GaAs (space group F-43m), Be on Ga's site at the perfect screw dislocation, Burgers vector 1/2⟨110⟩, line along ⟨110⟩, core structure: glide set, reconstructed with a double period, one defect per 16.0 Å of line | HSE06 on r2SCAN geometries (remark: not checked against measurements) | stable q (core site, EF − EV = Eg/2): -1 e | thermodynamically stable defect charge state in bulk, midgap Fermi level: -1 e | core-site defect level (+1/-1) above bulk Ev: 0.58 eV
extra Ni atom in porous organosilicate dielectric (SiCOH) with 2 CH3 : 3 Si, EF = Eg/2 above the VBM | DD-PBE0 on r2SCAN geometries (remark: not checked against measurements; the glass is a bond-switching model; a higher charge may be more stable) | thermodynamically stable charge state: 1 e
Al atom inserted into amorphous Ge2As3Se5, EF = Eg/2 above the VBM | r2SCAN+rVV10 on r2SCAN geometries (remark: not checked against measurements; a learned potential made the glass; the guest binds to a flaw of the glass in some cells) | thermodynamically stable charge state: 1 e
Sr atom inserted into amorphous HfO2, EF = Eg/2 above the VBM | r2SCAN (remark: not checked against measurements; a learned potential made the glass) | thermodynamically stable charge state: 2 e
hexagonal SiC (silicon carbide) (space group P63mc), substitutional In on the Si site at the C core of the vacancy Frank partial, 4H polytype, b = 1/4[0001], ξ along ⟨11-20⟩, faulted (0001) plane, lowest-energy core among those searched, 12.3 Å line length per defect | HSE06 on r2SCAN geometries (remark: not checked against measurements) | stable q (core site, EF − EV = Eg/2): -1 e | thermodynamically stable defect charge state in bulk, midgap Fermi level: -1 e | core-site defect level (+1/0) above bulk Ev: 1.11 eV | core-site defect level (0/-1) above bulk Ev: 1.53 eV | Fermi level above the bulk VBM at which the defect in the bulk changes between charge states 0 and -1: 0.36 eV
GaN (space group P63mc), Sc on Ga's site at the perfect basal screw dislocation, Burgers vector 1/3⟨11-20⟩, line along ⟨11-20⟩, core structure: shuffle set, in the middle of a six-membered ring, one defect per 12.7 Å of line | HSE06 on r2SCAN geometries (remark: not checked against measurements) | stable q (core site, EF − EV = Eg/2): 0.00 e | thermodynamically stable defect charge state in bulk, midgap Fermi level: 0.00 e
Ni atom inserted into amorphous Y2O3, EF = Eg/2 above the VBM | HSE06 on r2SCAN geometries (remark: not checked against measurements; a learned potential made the glass) | thermodynamically stable charge state: 1 e
Ca atom inserted into amorphous Ga2O3, EF = Eg/2 above the VBM | DD-PBE0 on r2SCAN geometries (remark: not checked against measurements; a learned potential made the glass) | thermodynamically stable charge state: 2 e
interstitial Co in Si-rich a-SiN:H (13 at.% H), EF = Eg/2 above the VBM | r2SCAN+rVV10 on r2SCAN geometries (remark: not checked against measurements; the glass is a bond-switching model; no lower charge was tried) | thermodynamically stable charge state: -1 e
Ni atom inserted into amorphous Ga2O3, EF = Eg/2 above the VBM | DD-PBE0 on r2SCAN geometries (remark: not checked against measurements; a learned potential made the glass) | thermodynamically stable charge state: 2 e
extra Ag atom in porous organosilicate dielectric (SiCOH) with 2 CH3 : 3 Si, EF = Eg/2 above the VBM | r2SCAN+rVV10 on r2SCAN geometries (remark: not checked against measurements; the glass is a bond-switching model) | thermodynamically stable charge state: 1 e
cubic CdTe (cadmium telluride) (space group F-43m), interstitial Cu at the Cd core of the Frank partial of interstitial type, b = 1/3⟨111⟩, line direction ⟨110⟩, stacking fault on (111), lowest-energy core structure found, one defect per 18.5 Å of dislocation line | r2SCAN (remark: not checked against measurements) | equilibrium charge state q at the dislocation core for EF = E_VBM + 65% of Eg: 1 e | lowest-formation-energy charge state in the bulk crystal, EF − EV = 65% of Eg: 1 e